Computed values

Calculations on H2S adsorbed on graphite(0001) (coverage 0.77 per nm², intact) with r2SCAN+rVV10 yield a shortest non-bonded adsorbate S to surface C distance of 3.33 Å and a largest change in S-H bond length on adsorption of 0.002 Å.